Computed values

Ti₂Ta intermetallic in P6/mmm by r2SCAN meta-GGA => imaginary part of the interband dielectric function at 3 eV 16, imaginary part of the interband dielectric function at 5 eV 9.7
W₂NiIr intermetallic in Pmmm by r2SCAN meta-GGA => imaginary part of the interband dielectric function at 3 eV 23, imaginary part of the interband dielectric function at 5 eV 14
Ag₇Au₃Sn intermetallic in P3m1 by r2SCAN meta-GGA => imaginary part of the interband dielectric function at 3 eV 5.4, imaginary part of the interband dielectric function at 5 eV 3.9
Sr2Ir2Zn in Immm by r2SCAN meta-GGA => imaginary part of the interband dielectric function at 3 eV 11, imaginary part of the interband dielectric function at 5 eV 5.4
PtAuIn4 in P4/mmm by r2SCAN meta-GGA => imaginary part of the interband dielectric function at 0.5 eV 39, imaginary part of the interband dielectric function at 0.75 eV 27, imaginary part of the interband dielectric function at 1 eV 21, imaginary part of the interband dielectric function at 1.25 eV 15, imaginary part of the interband dielectric function at 1.5 eV 10, imaginary part of the interband dielectric function at 2 eV 9.3
Mg5Cu4 in C2/m by r2SCAN meta-GGA => imaginary part of the interband dielectric function at 3 eV 7.0, imaginary part of the interband dielectric function at 5 eV 2.7
copper silicide (CuSi) in Pnma by r2SCAN meta-GGA => imaginary part of the interband dielectric function at 0.5 eV 62, imaginary part of the interband dielectric function at 0.75 eV 33, imaginary part of the interband dielectric function at 1 eV 25, imaginary part of the interband dielectric function at 1.25 eV 21, imaginary part of the interband dielectric function at 1.5 eV 25, imaginary part of the interband dielectric function at 2 eV 32
sodium silver chloride (NaAg₃Cl₆) in Cmmm by r²SCAN+rVV10 => imaginary part of the interband dielectric function at 0.5 eV 35, imaginary part of the interband dielectric function at 0.75 eV 7.6, imaginary part of the interband dielectric function at 1 eV 7.8, imaginary part of the interband dielectric function at 1.25 eV 3.3, imaginary part of the interband dielectric function at 1.5 eV 0.94, imaginary part of the interband dielectric function at 2 eV 2.0
MgRh₂Al intermetallic in Fm3̄m by r2SCAN meta-GGA => imaginary part of the interband dielectric function at 0.5 eV 16, imaginary part of the interband dielectric function at 0.75 eV 17, imaginary part of the interband dielectric function at 1 eV 17, imaginary part of the interband dielectric function at 1.25 eV 15, imaginary part of the interband dielectric function at 1.5 eV 14, imaginary part of the interband dielectric function at 2 eV 15
ScZr4Ni5Sn5 in R3m by r2SCAN meta-GGA => imaginary part of the interband dielectric function at 0.5 eV 14, imaginary part of the interband dielectric function at 0.75 eV 4.2, imaginary part of the interband dielectric function at 1 eV 2.6, imaginary part of the interband dielectric function at 1.25 eV 4.0, imaginary part of the interband dielectric function at 1.5 eV 13, imaginary part of the interband dielectric function at 2 eV 19
MgRuGa₂ intermetallic in P2₁/c by r2SCAN meta-GGA => imaginary part of the interband dielectric function at 0.5 eV 71, imaginary part of the interband dielectric function at 0.75 eV 35, imaginary part of the interband dielectric function at 1 eV 26, imaginary part of the interband dielectric function at 1.25 eV 16, imaginary part of the interband dielectric function at 1.5 eV 16, imaginary part of the interband dielectric function at 2 eV 19
VCuZn intermetallic in Cmme by r2SCAN meta-GGA => imaginary part of the interband dielectric function at 3 eV 19, imaginary part of the interband dielectric function at 5 eV 7.9
lanthanum palladium zinc silicide (LaPdZn₂Si) in Imm2 by r2SCAN meta-GGA => imaginary part of the interband dielectric function at 0.5 eV 29, imaginary part of the interband dielectric function at 0.75 eV 36, imaginary part of the interband dielectric function at 1 eV 31, imaginary part of the interband dielectric function at 1.25 eV 25, imaginary part of the interband dielectric function at 1.5 eV 24, imaginary part of the interband dielectric function at 2 eV 14
strontium ruthenium germanide (Sr₃Ru₄Ge₄) in I4̄3m by r2SCAN meta-GGA => imaginary part of the interband dielectric function at 3 eV 12, imaginary part of the interband dielectric function at 5 eV 9.0
Sr₂Pd₃In₆ intermetallic in P6̄2m by r2SCAN meta-GGA => imaginary part of the interband dielectric function at 3 eV 6.7, imaginary part of the interband dielectric function at 5 eV 4.1
SrAu₂In₄ intermetallic in Cmmm by r2SCAN meta-GGA => imaginary part of the interband dielectric function at 3 eV 8.9, imaginary part of the interband dielectric function at 5 eV 2.7
pentacopper silicide in Cm by r2SCAN meta-GGA => imaginary part of the interband dielectric function at 3 eV 10, imaginary part of the interband dielectric function at 5 eV 6.8
TiRhPdSn intermetallic in I4̄m2 by r2SCAN meta-GGA => imaginary part of the interband dielectric function at 3 eV 21, imaginary part of the interband dielectric function at 5 eV 7.2
V₂CuAl intermetallic in I4/mmm by r2SCAN meta-GGA => imaginary part of the interband dielectric function at 3 eV 23, imaginary part of the interband dielectric function at 5 eV 7.3
Ba₂Rh₃PtSn₄ intermetallic in P4̄m2 by r2SCAN meta-GGA => imaginary part of the interband dielectric function at 0.5 eV 70, imaginary part of the interband dielectric function at 0.75 eV 54, imaginary part of the interband dielectric function at 1 eV 31, imaginary part of the interband dielectric function at 1.25 eV 21, imaginary part of the interband dielectric function at 1.5 eV 14, imaginary part of the interband dielectric function at 2 eV 11
Mg₃Ni₉C₂P in P3̄m1 by r2SCAN meta-GGA => imaginary part of the interband dielectric function at 0.5 eV 66, imaginary part of the interband dielectric function at 0.75 eV 42, imaginary part of the interband dielectric function at 1 eV 38, imaginary part of the interband dielectric function at 1.25 eV 31, imaginary part of the interband dielectric function at 1.5 eV 20, imaginary part of the interband dielectric function at 2 eV 14
Zr2P3S in P4mm by r2SCAN meta-GGA => imaginary part of the interband dielectric function at 3 eV 15, imaginary part of the interband dielectric function at 5 eV 14
Mg6PdGa in I4/mmm by r2SCAN meta-GGA => imaginary part of the interband dielectric function at 0.5 eV 77, imaginary part of the interband dielectric function at 0.75 eV 75, imaginary part of the interband dielectric function at 1 eV 52, imaginary part of the interband dielectric function at 1.25 eV 43, imaginary part of the interband dielectric function at 1.5 eV 38, imaginary part of the interband dielectric function at 2 eV 18
La2Pd3Sb in P63/mmc by r2SCAN meta-GGA => imaginary part of the interband dielectric function at 3 eV 13, imaginary part of the interband dielectric function at 5 eV 7.5
lanthanum scandium ruthenium silicide (LaScRuSi₂) in I4̄m2 by r2SCAN meta-GGA => imaginary part of the interband dielectric function at 3 eV 16, imaginary part of the interband dielectric function at 5 eV 7.5
Nb₁₀Ge₆B in P3̄1m by r2SCAN meta-GGA => imaginary part of the interband dielectric function at 3 eV 16, imaginary part of the interband dielectric function at 5 eV 14
YSc₂Ir₃ intermetallic in P4/mmm by r2SCAN meta-GGA => imaginary part of the interband dielectric function at 3 eV 7.2, imaginary part of the interband dielectric function at 5 eV 15
yttrium platinum telluride (Y₃PtTe) in P2₁/m by r²SCAN+rVV10 => imaginary part of the interband dielectric function at 0.5 eV 36, imaginary part of the interband dielectric function at 0.75 eV 33, imaginary part of the interband dielectric function at 1 eV 29, imaginary part of the interband dielectric function at 1.25 eV 24, imaginary part of the interband dielectric function at 1.5 eV 22, imaginary part of the interband dielectric function at 2 eV 12
Ag5Ga2Sn in Immm by r2SCAN meta-GGA => imaginary part of the interband dielectric function at 0.5 eV 119, imaginary part of the interband dielectric function at 0.75 eV 79, imaginary part of the interband dielectric function at 1 eV 49, imaginary part of the interband dielectric function at 1.25 eV 39, imaginary part of the interband dielectric function at 1.5 eV 29, imaginary part of the interband dielectric function at 2 eV 16
platinum(IV) selenide in Cmcm by r2SCAN meta-GGA => imaginary part of the interband dielectric function at 0.5 eV 5.7, imaginary part of the interband dielectric function at 0.75 eV 7.7, imaginary part of the interband dielectric function at 1 eV 12, imaginary part of the interband dielectric function at 1.25 eV 15, imaginary part of the interband dielectric function at 1.5 eV 18, imaginary part of the interband dielectric function at 2 eV 18
Fe4CuZn4 in I4/mmm by r2SCAN meta-GGA => imaginary part of the interband dielectric function at 3 eV 11, imaginary part of the interband dielectric function at 5 eV 8.5
Hf₂Zr₃Rh intermetallic in Cmmm by r2SCAN meta-GGA => imaginary part of the interband dielectric function at 0.5 eV 91, imaginary part of the interband dielectric function at 0.75 eV 61, imaginary part of the interband dielectric function at 1 eV 47, imaginary part of the interband dielectric function at 1.25 eV 34, imaginary part of the interband dielectric function at 1.5 eV 26, imaginary part of the interband dielectric function at 2 eV 21